Simulation summary

With GGA-PBE, we obtain for ordered Ge0.125Si0.875 (space group R3m) an electron effective mass of 0.27 m0.
Calculations on Y2GeO5 (space group C2/c) (under biaxial strain of +1.2% in the (100) plane) with GGA-PBEsol yield an electron effective mass of 0.46 m0.
Calculations on LiAsO3 (space group R-3c) with GGA-PBEsol yield an electron effective mass of 0.41 m0.
With GGA-PBE, we obtain for AgSrAsS3 (space group Cc) an electron effective mass of 0.69 m0.
With DFT-LDA, we obtain for Mg2CdSn5Se8 (space group Pm) an electron effective mass of 0.26 m0.
With GGA-PBEsol, we obtain for ordered Ge0.2Si0.8C (space group I-4) (-3% strain along [110], no Poisson relaxation) an electron effective mass of 0.30 m0.
Calculations on InGa2Al2As5 (space group Cm) with GGA-PBE yield an electron effective mass of 0.04 m0.
With r²SCAN, we obtain for Pb2ZrTiO6 (space group I4/m) (remark: doubtful) an electron effective mass of 0.85 m0.
With r²SCAN, we obtain for In3P2As (space group I-4m2) (+1.6% biaxial strain in the (100) plane, other dimensions held) an electron effective mass of 0.04 m0.
Calculations on PbSnHf2O6 (space group P4/mmm) with GGA-PBE (remark: doubtful) yield an electron effective mass of 0.26 m0.
With GGA-PBE, we obtain for CaMnO2 (space group I41/amd) (remark: doubtful) an electron effective mass of 1.16 m0.
With GGA-PBE, we obtain for cubic ZrO2 (P = 1.5 GPa) an electron effective mass of 0.81 m0.
Calculations on ordered Zr0.5Ti0.5O2 (space group P-42_1m) with GGA-PBE (remark: doubtful) yield an electron effective mass of 3.42 m0.
With GGA-PBEsol, we obtain for KLaTi2O6 (space group Amm2) (+3.6% shear strain between [001] and [100]) an electron effective mass of 0.99 m0.
Calculations on Al5GaN6 (space group P4/mmm) (fixed Al5InN6 cell) with r²SCAN yield an electron effective mass of 0.49 m0.
Calculations on GaAl5P3As3 (space group P3m1) (+2% biaxial strain in the (0001) plane, other dimensions held) with DFT-LDA yield an electron effective mass of 0.15 m0.
With r²SCAN+D3(BJ), we obtain for PbZrBr6 (space group P312) (remark: doubtful) an electron effective mass of 6.87 m0.
Calculations on BaPbTi2O6 (space group Pmm2) (on the lattice of BaPbZr2O6) with GGA-PBEsol (remark: doubtful) yield an electron effective mass of 0.90 m0.
Calculations on Ge3HfSn2O9 (space group P4mm) with rVV10 yield an electron effective mass of 0.51 m0.
With GGA-PBE, we obtain for HfSiO4 (space group P2_1/m) (remark: doubtful) an electron effective mass of 1.50 m0.
Calculations on LaScAl2O6 (space group R32) with WC yield an electron effective mass of 2.16 m0.
With GGA-PBE, we obtain for AgAuSe (space group Cmme) an electron effective mass of 0.48 m0.
With r²SCAN+D3(BJ), we obtain for alpha-BeCl2 (space group Ibam) an electron effective mass of 0.62 m0.
Calculations on TlO4I (space group F-43m) with r²SCAN yield an electron effective mass of 1.04 m0.